DFT results

Q: What does DFT (LDA) give for a (010)-oriented surface of InGa5As6 (Cm) (film 6.2 angstroms in thickness)?
A: The EA is 5.0 eV.

Q: What does DFT-r2SCAN give for an Al-on-Sn substitution (Al_{Sn}) (site 1 of 2) in SnGeSiN4 (Pm) (sublattice concentration 1/4)?
A: The computed largest gap near E_F is 2.121 eV and the computed gap between the highest occupied and lowest unoccupied levels is 0.000 eV.